crystal & case & method & remark & initial-state In 1s binding-energy shift (relative to its element's mean in the defect-free film) [eV] & initial-state In 1s binding-energy shift (relative to the same atom without the defect) [eV] \\
\hline
amorphous indium zinc oxide with an atomic In:Zn ratio of 1:2 & In atom (bonded to 5 O; 4.00 Å from the defect) at interstitial H (charge -1; as H on metal; nearest metals Zn at 1.6 Å, Zn at 1.7 Å, In at 2.8 Å, Zn at 2.8 Å and Zn at 3.3 Å) & r2SCAN & not checked against measurements; a learned potential made the glass; usually not the lowest form at this charge; without the cell's charged background, about 0.2 eV higher per unit of positive charge; with the core hole its sign may differ & -0.34 & -0.01 \\
non-crystalline In–Ga–Zn oxide with [In]:[Ga]:[Zn] = 2:1:3 & In atom (bonded to 6 O; to 5 O without the defect; 3.62 Å from the defect) at interstitial H (charge -1; as H on metal; nearest metals Zn at 1.7 Å, In at 1.9 Å, Zn at 2.9 Å, Zn at 3.4 Å and Ga at 3.5 Å) & r2SCAN & not checked against measurements; a learned potential made the glass; usually not the lowest form at this charge; includes a lasting rearrangement of the glass; without the cell's charged background, about 0.2 eV higher per unit of positive charge; with the core hole its sign may differ & -0.02 & -0.34 \\
amorphous indium gallium oxide with an atomic In:Ga ratio of 3:1 & In atom (bonded to 5 O; 2.44 Å from the defect) at an O vacancy (charge +2; the missing O was bonded to 3 In; nearest metals In at 2.2 Å, In at 2.3 Å, In at 2.4 Å, Ga at 3.6 Å and Ga at 3.8 Å) & r2SCAN & not checked against measurements; a learned potential made the glass; includes a lasting rearrangement of the glass; without the cell's charged background, about 0.2 eV higher per unit of positive charge; with the core hole its sign may differ & 0.35 & 0.49 \\
non-crystalline In–Ga–Zn oxide with [In]:[Ga]:[Zn] = 5:1:6 & In atom (with a share of the trapped electrons; neighbours O at 2.11, 2.12 and 2.23 Å; H at 1.80 Å; nearest metal In at 2.99 Å; 1.53 Å from the defect) at an O vacancy holding one H (charge -1; as H on metal; the missing O was bonded to 4 In; nearest metals In at 1.5 Å, In at 2.1 Å, In at 2.2 Å, In at 2.5 Å and Zn at 3.7 Å) & r2SCAN & not checked against measurements; a learned potential made the glass; it may ionize in a larger cell; metals trap two of the electrons, and in HSE06 such forms are almost never as stable as charge +1; without the cell's charged background, about 0.2 eV higher per unit of positive charge; with the core hole its sign may differ & 0.21 & 0.19 \\
non-crystalline In–Ga–Zn oxide with [In]:[Ga]:[Zn] = 5:1:3 & In atom (bonded to 6 O; 3.81 Å from the defect) at an O vacancy holding one H (charge -1; as H on metal; the missing O was bonded to 2 In, 1 Ga and 1 Zn; nearest metals Ga at 1.8 Å, In at 2.1 Å, In at 2.2 Å, Zn at 2.2 Å and In at 3.5 Å) & r2SCAN & not checked against measurements; a learned potential made the glass; it may ionize in a larger cell; metals trap two of the electrons, and in HSE06 such forms are almost never as stable as charge +1; without the cell's charged background, about 0.2 eV higher per unit of positive charge; with the core hole its sign may differ & -0.14 & -0.11 \\
amorphous indium zinc oxide with an atomic In:Zn ratio of 2:1 & In atom (bonded to 4 O and 1 H; to 4 O without the defect; 2.07 Å from the defect) at an O vacancy holding one H (charge -1; as H on metal; the missing O was bonded to 3 In; nearest metals In at 1.7 Å, In at 2.3 Å, In at 2.5 Å, In at 3.0 Å and In at 3.0 Å) & r2SCAN & not checked against measurements; a learned potential made the glass; the structure isn't a minimum in HSE06; it may ionize in a larger cell; metals trap two of the electrons, and in HSE06 such forms are almost never as stable as charge +1; without the cell's charged background, about 0.2 eV higher per unit of positive charge; with the core hole its sign may differ & 0.30 & -0.28 \\
non-crystalline In–Ga–Zn oxide with [In]:[Ga]:[Zn] = 3:2:1 & In atom (bonded to 6 O; to 7 O without the defect; 2.96 Å from the defect) at interstitial H (charge +1; as a hydroxyl; nearest metals Ga at 2.4 Å, In at 2.5 Å, In at 2.8 Å, In at 2.9 Å and In at 3.0 Å) & r2SCAN & not checked against measurements; a learned potential made the glass; without the cell's charged background, about 0.2 eV higher per unit of positive charge; with the core hole its sign may differ & 0.48 & 0.18 \\
amorphous In-Ga-Zn oxide (In:Ga:Zn = 4:1:1) & In atom (bonded to 6 O; 2.82 Å from the defect) at interstitial H (charge +1; as a hydroxyl; nearest metals Zn at 2.4 Å, Ga at 2.5 Å, In at 2.6 Å, In at 2.8 Å and In at 2.9 Å) & r2SCAN & not checked against measurements; a learned potential made the glass; without the cell's charged background, about 0.2 eV higher per unit of positive charge; with the core hole its sign may differ & 0.50 & 0.21 \\
InGaZnO$_4$ in a low-density amorphous state at 5.53 g/cm³ & In atom (bonded to 5 O; 3.21 Å from the defect) at an O vacancy holding one H (charge -1; as H on metal; the missing O was bonded to 1 Ga and 2 Zn; nearest metals Zn at 1.2 Å, Zn at 1.8 Å, Ga at 1.9 Å, Zn at 3.3 Å and Ga at 3.8 Å) & r2SCAN & not checked against measurements; a learned potential made the glass; it may ionize in a larger cell; metals trap two of the electrons, and in HSE06 such forms are almost never as stable as charge +1; without the cell's charged background, about 0.2 eV higher per unit of positive charge; with the core hole its sign may differ & -0.19 & -0.10 \\
amorphous indium gallium oxide with an atomic In:Ga ratio of 1:1 & In atom (bonded to 6 O; 3.43 Å from the defect) at interstitial H (charge -1; as a hydroxyl; nearest metals Ga at 2.4 Å, Ga at 2.6 Å, Ga at 2.6 Å, In at 2.7 Å and In at 3.4 Å) & r2SCAN & not checked against measurements; a learned potential made the glass; metals trap two of the electrons, and in HSE06 such forms are almost never as stable as charge +1; without the cell's charged background, about 0.2 eV higher per unit of positive charge; with the core hole its sign may differ & 0.33 & 0.12 \\
non-crystalline In–Ga–Zn oxide with [In]:[Ga]:[Zn] = 1:2:1 & In atom (bonded to 5 O; 2.00 Å from the defect) at an O vacancy (charge +2; the missing O was bonded to 1 In and 3 Ga; nearest metals In at 2.0 Å, Ga at 2.3 Å, Ga at 2.3 Å, Ga at 2.6 Å and Ga at 3.4 Å) & r2SCAN & not checked against measurements; a learned potential made the glass; includes a lasting rearrangement of the glass; without the cell's charged background, about 0.2 eV higher per unit of positive charge; with the core hole its sign may differ & 0.62 & 0.16 \\
amorphous indium gallium oxide with an atomic In:Ga ratio of 2:1 & In atom (bonded to 5 O; 3.27 Å from the defect) at an O vacancy holding two H (charge 0; as two H on metals; the missing O was bonded to 1 In and 2 Ga; nearest metals Ga at 2.0 Å, Ga at 2.1 Å, In at 2.4 Å, In at 2.9 Å and Ga at 3.6 Å) & r2SCAN & not checked against measurements; a learned potential made the glass; with the core hole its sign may differ & 0.13 & -0.03 \\